hydroxylated wurtzite ZnO(0001) surface with 5.6 OH per nm² in bridge sites, Zn atom (in HOZn; bonded to O, and to 2 O of the surface) of the adsorbed product of the step O-ZnEt* + OH → O-Zn(OH)* + Et (earlier: ZnEt2 binds at O-H and loses Et as C2H6), surface coverage 0.92 nm⁻² by r2SCAN ΔSCF on r2SCAN+rVV10 geometries (remark: its lab check passed, but had no case like this; the slab has an unscreened polarization field; the slab's own field lowers the top's lines by roughly 0.2 eV against the substrate's; its calibration, in a metal, may not carry over; the product may have lower forms) => core-level Zn 2p3/2 binding energy (from the vacuum level of the adsorbate-free surface, calibrated to one measured line) 1025.02 eV
zinc-blende ZnS(110) with mixed molecular and dissociated H<sub>2</sub>S, one per top Zn, one third as SH and H, surface Zn atom (bonded to 3 S, and to Cl of the adsorbate; 2.0 Å below the adsorbate-free surface's top heavy atom) beside reacted HCl (split into Cl (on Zn) and H (on S)), surface coverage 0.82 nm⁻² by r2SCAN ΔSCF on r2SCAN+rVV10 geometries (remark: its lab check passed, but had no case like this; the surface is metastable, as it has a lower form; its calibration, in a metal, may not carry over; other products may be lower) => core-level Zn 2p3/2 binding energy (from the vacuum level of the adsorbate-free surface, calibrated to one measured line) 1026.36 eV
(2×1)-reconstructed Si(100) surface with each dimer atom capped by one Cl, Zn atom (in CH3Zn; bonded to C, and to Cl of the surface) of reacted ZnMe2 (split into CH3ClZn (with Cl from the slab, with no bond to the surface) and CH3 (on Si)), surface coverage 0.85 nm⁻² by HSE06 ΔSCF on r2SCAN+rVV10 geometries (remark: its lab check passed, but had no case like this; its calibration, in a metal, may not carry over; other products may be lower) => core-level Zn 2p3/2 binding energy (from the vacuum level of the adsorbate-free surface, calibrated to one measured line) 1028.56 eV
bixbyite (Ia-3) Y<sub>2</sub>O<sub>3</sub> with a hydroxylated (111) face carrying bridging OH at an areal density of 3.1 nm⁻², Zn atom (in C2H5Zn; bonded to C, and to 2 O of the surface) of the adsorbed product of the step O-H* + ZnEt2 → O-ZnEt* + C2H6, surface coverage 0.52 nm⁻² by HSE06 ΔSCF on r2SCAN+rVV10 geometries (remark: its lab check passed, but had no case like this; its calibration, in a metal, may not carry over; the product may have lower forms) => core-level Zn 2p3/2 binding energy (from the vacuum level of the adsorbate-free surface, calibrated to one measured line) 1025.98 eV